When an antiparallel bilayer of Sb2Te3 in AbCaB BaCbA stacking (sites lettered from the bottom, anions in capitals) is calculated with r2SCAN+rVV10 (remark: not checked against measurements), the energy relative to AbCaB CbAcB stacking is 131.67 meV per unit cell and the distance from the top atomic plane of the lower layer to the bottom atomic plane of the upper layer is 3.987 angstrom.